SnAg<sub>2</sub>RaTe<sub>4</sub> (I222, #23)
functional: r²SCAN+rVV10
mean atomic volume: 34.7 Å^3/atom

Ir<sub>3</sub>Os<sub>3</sub>Ta<sub>2</sub> (P6<sub>3</sub>/mmc, #194)
functional: r²SCAN
mean atomic volume: 14.8 Å^3/atom

LiEu2Cd (I4/mmm)
functional: r²SCAN
mean atomic volume: 30.6 Å^3/atom

Bi<sub>3</sub>IrRh<sub>2</sub>Hf<sub>3</sub> (I-4m2, #119)
functional: GGA-PBE
mean atomic volume: 22.2 Å^3/atom